Simulation summary

Within B3LYP-D4/C-PCM, the first intermediate in the aqueous cleavage of the Ge-Ge bond of Ge(OH)F2-GeH3 (a cluster model of germanium) by F⁻ (3 further explicit waters, etchant at 1 mol/L, associative path; at this point: adduct) is found to have a Ge–Ge distance to the leaving group of 2.458 Å.